DFT results

r²SCAN predicts that Ce(TeO3)2 (P2_1/c, no. 14) has a number of electrons in occupied 5d states per Ce atom of 1.3, a mean energy of the filled cerium 5d states measured from the valence band edge of -3.28 eV, a number of electrons in occupied 4f states per Ce atom of 0.8, a mean energy of the filled cerium 4f states measured from the valence band edge of -1.54 eV, a number of electrons in occupied 5s states per Te atom of 1.4 and a mean energy of the filled tellurium 5s states measured from the valence band edge of -7.83 eV.